Calculated properties

MgZrPd2Al2 (space group P-3m1) by r2SCAN => plasma frequency ωp 5.05 eV, rms band velocity at the Fermi level 5.43 ×10⁵ m/s, figure of merit ρ0λ 11.1 ×10⁻¹⁶ Ω m², minimum plasma frequency 4.74 eV, ωp,max 5.61 eV, figure of merit ρλ along the optimal transport axis 9.31 ×10⁻¹⁶ Ω m²
BaGdCuTe2Se (space group Cmcm) by r2SCAN+rVV10 => electron density-of-states effective mass 0.56 m_0, effective conduction band density of states (300 K) 1e+19 cm^-3, energy distance to the next-lowest conduction band with the same spin orientation 0.54 eV, effective mass of holes 0.56 m_0, valence band DOS mass 0.68 m_0, hole effective density of states (Nv) at 300 K 1.4e+19 cm^-3
Ga3NiY2 (space group Pmm2) by r2SCAN => optical dielectric constant (real part, 633 nm) -7.1, imaginary permittivity ε″ at 633 nm 15
Cd4Te3Se (space group Pmm2) by r2SCAN+rVV10 shifted to the HSE06 gap => refractive index na at 589 nm 2.88, refractive index at 589 nm for light polarized along b 2.91, RI at 589 nm (along c) 2.92